{"compound": "MgCdZnS3", "space_group": "P3m1", "system": "Te substituting for S (next to 3 Cd and 3 Zn), 1 in 12", "method": "DFT (PBEsol)", "ΔE_sub [eV]": 1.3}
{"compound": "GaAlN2", "space_group": "Pmc21", "system": "Fe substituting for Ga, 1 in 8", "method": "DFT (PBEsol)", "remark": "doubtful: it includes the strain energy of another functional's geometry", "ΔE_sub [eV]": 2.2}
{"compound": "rhombohedral AlBi2FeO6", "space_group": "R3, No. 146", "system": "Cd(Fe), 1 in 4", "method": "DFT (PBEsol)", "remark": "not the ground state", "ΔE_sub [eV]": 1.3}
{"compound": "B2 MgY", "space_group": "Pm-3m, No. 221", "system": "La(Y), 1 in 16", "method": "DFT (PBE)", "ΔE_sub [eV]": 0.0}
{"compound": "HfZr2CN2", "space_group": "P3m1", "system": "V substituting for Hf, 1 in 4", "method": "MS2", "remark": "doubtful: it includes the strain energy of another functional's geometry", "ΔE_sub [eV]": 2.1}
{"compound": "Au3TaS2Te2", "space_group": "Cmm2", "system": "Mo substituting for Ta, under -0.8% of biaxial strain in the (010) plane (on the ordered crystal's own axes), 1 in 4", "method": "DFT-LDA", "remark": "doubtful", "ΔE_sub [eV]": 2.0}
{"compound": "trigonal S6Sn2Ti", "space_group": "P-3m1, No. 164", "system": "Zr(Sn), 1 in 8", "method": "PET-OMat-S (machine-learned potential)", "remark": "doubtful: it includes the strain energy of another functional's geometry", "ΔE_sub [eV]": -2.9}
{"compound": "monoclinic ordered Ge0.1Si0.9", "space_group": "Cm, No. 8", "system": "B(Si) (site 3 of 9), 1 in 27", "method": "r2SCAN meta-GGA", "remark": "doubtful", "ΔE_sub [eV]": 0.8}
{"compound": "ZrPCl", "space_group": "P3m1", "system": "O substituting for Cl, under +2.4% of biaxial strain in the (0001) plane, 1 in 9", "method": "optB88-vdW", "remark": "doubtful: it includes the strain energy of another functional's geometry", "ΔE_sub [eV]": -0.4}
{"compound": "cubic GaSiV6", "space_group": "Pm-3, No. 200", "system": "Ge(Ga), 1 in 4", "method": "PET-OMAD-S (machine-learned potential)", "ΔE_sub [eV]": -0.8}
{"compound": "tetragonal ordered AlAs0.5Sb0.5", "space_group": "P-4m2, No. 115", "system": "Sn(Sb), 1 in 8", "method": "revTPSS", "remark": "doubtful: it includes the strain energy of another functional's geometry", "ΔE_sub [eV]": 1.4}
{"compound": "cubic Au2InLu", "space_group": "Fm-3m, No. 225", "system": "Ag(Au), 1 in 16", "method": "PET-OMat-S (machine-learned potential)", "ΔE_sub [eV]": 0.6}
{"compound": "HCu2PO5", "space_group": "Pnnm", "system": "N substituting for O (site 2 of 4), 1 in 20", "method": "r2SCAN meta-GGA", "remark": "doubtful: it includes the strain energy of another functional's geometry", "ΔE_sub [eV]": 4.3}
{"compound": "trigonal AlGa2In3Sb6", "space_group": "P3m1, No. 156", "system": "Mg(In) (site 3 of 3), 1 in 9", "method": "PBE+D3(BJ)", "remark": "doubtful: it includes the strain energy of another functional's geometry", "ΔE_sub [eV]": 0.1}
{"compound": "monoclinic Mo2SSe2Te5W2", "space_group": "Cm, No. 8", "system": "As(Te) (site 4 of 5), 1 in 10", "method": "SevenNet-l3i5 (machine-learned potential)", "remark": "doubtful: it includes the strain energy of another functional's geometry", "ΔE_sub [eV]": 0.1}
{"compound": "C15 CaAl2", "space_group": "Fd-3m", "system": "Si substituting for Al, 1 in 16", "method": "PET-MAD-S 1.6 (machine-learned potential)", "ΔE_sub [eV]": 0.1}
{"compound": "rhombohedral AlGa2InO6", "space_group": "R3, No. 146", "system": "Pb(Al), 1 in 4", "method": "r2SCAN meta-GGA", "ΔE_sub [eV]": 7.5}
{"compound": "MgZnO2", "space_group": "I212121", "system": "Ga substituting for Zn, under -1% of biaxial strain in the (100) plane, 1 in 8", "method": "r²SCAN+D3(BJ)", "remark": "doubtful: it includes the strain energy of another functional's geometry", "ΔE_sub [eV]": 0.6}
{"compound": "rhombohedral CHfN3Ti3", "space_group": "R3m, No. 160", "system": "Nb(Ti) (site 1 of 3), under +4.5% of biaxial strain in the (0001) plane, 1 in 12", "method": "MACE-MPA-0 (machine-learned potential)", "ΔE_sub [eV]": 1.4}
{"compound": "monoclinic B2MgS6Sr2", "space_group": "C2/m, No. 12", "system": "N(S) (3-fold site), 1 in 18", "method": "DFT (PBEsol)", "ΔE_sub [eV]": 1.5}
{"compound": "hexagonal SeTeZr", "space_group": "P-6m2, No. 187", "system": "As(Se), 1 in 8", "method": "PET-MAD-S 1.6 (machine-learned potential)", "remark": "doubtful: it includes the strain energy of another functional's geometry", "ΔE_sub [eV]": 1.2}
{"compound": "Sn2S3Te", "space_group": "R-3m", "system": "P substituting for S, 1 in 12", "method": "DFT (PBEsol)", "ΔE_sub [eV]": 1.5}
{"compound": "cubic Pd", "space_group": "Fm-3m, No. 225", "system": "Pt(Pd), 1 in 27", "method": "optB86b-vdW", "remark": "doubtful: it includes the strain energy of another functional's geometry", "ΔE_sub [eV]": -0.1}
{"compound": "trigonal ordered In0.25Ga0.75N", "space_group": "P3m1, No. 156", "system": "Si(Ga) (site 1 of 3), 1 in 12", "method": "vdW-DF-cx", "remark": "doubtful: it includes the strain energy of another functional's geometry", "ΔE_sub [eV]": -0.4}
{"compound": "In3GaS6", "space_group": "R3", "system": "Ge substituting for In (site 3 of 3), 1 in 9", "method": "DFT (PBEsol)", "ΔE_sub [eV]": 1.2}
{"compound": "monoclinic AgCCd2Cl", "space_group": "Pm, No. 6", "system": "Ni(Ag), 1 in 6", "method": "SevenNet-0 (machine-learned potential)", "remark": "doubtful", "ΔE_sub [eV]": -0.4}
{"compound": "In2Al2P3As", "space_group": "Pmm2", "system": "Cd substituting for Al (next to 4 P), 1 in 8", "method": "DFT (PBE)", "remark": "doubtful", "ΔE_sub [eV]": 1.6}
{"compound": "tetragonal C3HfNbTa", "space_group": "I4mm, No. 107", "system": "W(Nb), 1 in 5", "method": "MACE-MPA-0 (machine-learned potential)", "ΔE_sub [eV]": 1.2}
{"compound": "TiCoNiSi6", "space_group": "P3m1", "system": "Ru substituting for Co, 1 in 4", "method": "r2SCAN meta-GGA", "ΔE_sub [eV]": 0.7}
{"compound": "monoclinic As4BaPd4Sr", "space_group": "C2/m, No. 12", "system": "Si(As) (site 1 of 2), 1 in 12", "method": "DFT (PBE)", "ΔE_sub [eV]": -0.1}
{"compound": "tetragonal BaO6PbTi2", "space_group": "I4mm, No. 107", "system": "In(Ti), 1 in 6", "method": "DFT (PBE)", "remark": "doubtful: it includes the strain energy of another functional's geometry", "ΔE_sub [eV]": 6.5}
{"compound": "rhombohedral Au2In3Sb", "space_group": "R3m, No. 160", "system": "Cd(In) (site 1 of 3), 1 in 12", "method": "DFT (PBE)", "remark": "doubtful: it includes the strain energy of another functional's geometry", "ΔE_sub [eV]": 0.0}